[PBE0-D3(BJ)//ωB97X-D3(BJ)] gas-phase dissociative ionization e⁻ + TiF4(NCMe) → TiF3(NCMe)⁺ + F + 2 e⁻, NCMe: acetonitrile (remark: not checked against measurements): 0 K thermochemical threshold energy = 12.06 eV
[B2GP-PLYP-D3(BJ)//ωB97X-D3(BJ)] TaF4(AsH3)⁺ formation from gas-phase TaF5(AsH3) (e⁻ + TaF5(AsH3) → TaF4(AsH3)⁺ + F + 2e⁻) (remark: not checked against measurements): 0 K thermochemical threshold energy = 12.79 eV
[ωB97M-V//ωB97X-D3(BJ)] the gas-phase ion-pair formation e⁻ + Co(NO) → Co⁺ + NO⁻ + e⁻ (remark: not checked against measurements; a ground state's spin is unsure; spin-contaminated; lacks the spin-orbit correction): 0 K thermochemical threshold energy = 8.45 eV
[B2GP-PLYP-D3(BJ)//ωB97X-D3(BJ)] electron-induced heterolysis Se(SH)2 → Se(SH)⁺ + SH⁻ in the gas phase (remark: not checked against measurements; a ground state's spin is unsure): 0 K thermochemical threshold energy = 8.95 eV
[r2SCAN-D4//ωB97X-D3(BJ)] electron-induced ion-pair dissociation of gaseous Ni(C2H4)(CO) into CO⁺ and Ni(C2H4)⁻ (remark: not checked against measurements; the double hybrid and the other functionals disagree): 0 K thermochemical threshold energy = 15.89 eV
[ωB97M-V//ωB97X-D3(BJ)] dissociative electron attachment to gas-phase AsH2(SH) yielding H⁻ and AsH(SH) (remark: not checked against measurements): 0 K thermochemical threshold energy = 2.10 eV
[CCSD(T)//ωB97X-D3(BJ)] ionizing collision of an electron with a free CHF2OCH3 molecule producing CH3OCF2 + H⁺ + 2e, parent molecule: difluoromethyl methyl ether: 0 K thermochemical threshold energy = 18.03 eV
[PBE0-D3(BJ)//ωB97X-D3(BJ)] ionizing collision of an electron with a free RuF(CO) molecule producing Ru(CO) + F⁺ + 2e (remark: not checked against measurements): 0 K thermochemical threshold energy = 21.69 eV
[CCSD(T)//ωB97X-D3(BJ)] gas-phase dissociative electron attachment e⁻ + AlH(OEt) → AlH + OEt⁻ (remark: not checked against measurements): 0 K thermochemical threshold energy = 1.78 eV
[B2GP-PLYP-D3(BJ)//ωB97X-D3(BJ)] gas-phase dissociative electron attachment e⁻ + GaMe(NH2) → Ga(NH2) + CH3⁻ (remark: not checked against measurements): 0 K thermochemical threshold energy = 1.13 eV
[r2SCAN-D4//ωB97X-D3(BJ)] the gas-phase dissociative ionization e⁻ + LaH → La⁺ + H + 2 e⁻ (remark: not checked against measurements; an atom's spin-orbit lowering may be too small): 0 K thermochemical threshold energy = 8.16 eV
[r2SCAN-D4//ωB97X-D3(BJ)] the gas-phase dissociative ionization e⁻ + InMe2(OMe) → InMe(OMe)⁺ + CH3 + 2 e⁻ (remark: not checked against measurements): 0 K thermochemical threshold energy = 9.00 eV
[B2GP-PLYP-D3(BJ)//ωB97X-D3(BJ)] gas-phase ion-pair formation e⁻ + AuMe2(PMe3) → AuMe2⁻ + PMe3⁺ + e⁻ (remark: not checked against measurements): 0 K thermochemical threshold energy = 6.25 eV
[PBE0-D3(BJ)//ωB97X-D3(BJ)] gas-phase dissociative ionization e⁻ + AlMePh → AlPh + CH3⁺ + 2 e⁻ (remark: not checked against measurements): 0 K thermochemical threshold energy = 11.97 eV
[ωB97M-V//ωB97X-D3(BJ)] ion-pair production in the gas phase (e + BCl2(O2CH) → BCl(O2CH)⁺ + Cl⁻ + e) (remark: not checked against measurements): 0 K thermochemical threshold energy = 8.29 eV
[CCSD(T)//ωB97X-D3(BJ)] the gas-phase dissociative electron attachment e⁻ + GaHI → GaH + I⁻ (remark: not checked against measurements): 0 K thermochemical threshold energy = -1.34 eV
[ωB97M-V//ωB97X-D3(BJ)] dissociative electron attachment to gas-phase BH2(NH2) yielding BH(NH2)⁻ + H (remark: not checked against measurements): 0 K thermochemical threshold energy = 4.67 eV
[B2GP-PLYP-D3(BJ)//ωB97X-D3(BJ)] the gas-phase dissociative electron attachment e⁻ + CF3CHFCF3 → CF3CHF + CF3⁻, parent molecule: 1,1,1,2,3,3,3-heptafluoropropane (remark: not checked against measurements): 0 K thermochemical threshold energy = 2.18 eV
[B2GP-PLYP-D3(BJ)//ωB97X-D3(BJ)] ionizing collision of an electron with a free RuI(CO)2 molecule producing Ru(CO)2 + I⁺ + 2e (remark: not checked against measurements; includes a large, rough spin-orbit shift): 0 K thermochemical threshold energy = 12.94 eV
[r2SCAN-D4//ωB97X-D3(BJ)] dissociative electron attachment to gas-phase TaCl2Br2 yielding TaClBr2⁻ + Cl (remark: not checked against measurements): 0 K thermochemical threshold energy = 3.01 eV
[PBE0-D3(BJ)//ωB97X-D3(BJ)] the gas-phase dissociative electron attachment e⁻ + SiMe2F2 → SiMeF2⁻ + CH3 (remark: not checked against measurements): 0 K thermochemical threshold energy = 2.56 eV
[B2GP-PLYP-D3(BJ)//ωB97X-D3(BJ)] dissociative electron attachment to gas-phase GeOF2 yielding GeOF⁻ + F (remark: not checked against measurements): 0 K thermochemical threshold energy = 1.19 eV
[PBE0-D3(BJ)//ωB97X-D3(BJ)] ion-pair production in the gas phase (e + SnF3Br → SnF3⁺ + Br⁻ + e) (remark: not checked against measurements): 0 K thermochemical threshold energy = 9.91 eV
[ωB97M-V//ωB97X-D3(BJ)] reaction Fe(CO)2(NO)2(g) + e⁻ → Fe(CO)(NO)2⁻(g) + CO(g) (remark: not checked against measurements; spin-contaminated): 0 K thermochemical threshold energy = -0.60 eV
[B2GP-PLYP-D3(BJ)//ωB97X-D3(BJ)] dissociative electron attachment to gas-phase SiHBrI2 yielding SiBrI2⁻ + H (remark: not checked against measurements): 0 K thermochemical threshold energy = 0.34 eV
[r2SCAN-D4//ωB97X-D3(BJ)] gas-phase dissociative ionization e⁻ + SiH3(SiMe3) → SiH3⁺ + SiMe3 + 2 e⁻ (remark: not checked against measurements): 0 K thermochemical threshold energy = 11.44 eV
[B2GP-PLYP-D3(BJ)//ωB97X-D3(BJ)] gas-phase dissociative ionization e⁻ + Ir(Me-amd)(C2H4)2 → Ir(C2H4)2⁺ + Me-amd + 2 e⁻, Me-amd: N,N'-dimethylacetamidinato (remark: not checked against measurements; a ground state's spin is unsure): 0 K thermochemical threshold energy = 11.22 eV
[r2SCAN-D4//ωB97X-D3(BJ)] ionizing collision of an electron with a free PFCl2 molecule producing PFCl + Cl⁺ + 2e (remark: not checked against measurements): 0 K thermochemical threshold energy = 16.48 eV
[PBE0-D3(BJ)//ωB97X-D3(BJ)] gas-phase ion-pair formation e⁻ + Co(tmeda) → Co⁻ + tmeda⁺ + e⁻, tmeda: tetramethylethylenediamine (remark: not checked against measurements; a ground state's spin is unsure): 0 K thermochemical threshold energy = 6.90 eV
[B2GP-PLYP-D3(BJ)//ωB97X-D3(BJ)] gas-phase dissociative ionization e⁻ + In(allyl)3 → In(allyl)2⁺ + allyl + 2 e⁻ (remark: not checked against measurements): 0 K thermochemical threshold energy = 7.87 eV
[B2GP-PLYP-D3(BJ)//ωB97X-D3(BJ)] dissociative electron attachment to gas-phase InFI2 yielding I⁻ and InFI (remark: not checked against measurements): 0 K thermochemical threshold energy = -0.34 eV
[CCSD(T)//ωB97X-D3(BJ)] gas-phase dissociative ionization e⁻ + SiH3(iPr) → SiH3⁺ + iPr + 2 e⁻ (remark: not checked against measurements): 0 K thermochemical threshold energy = 11.53 eV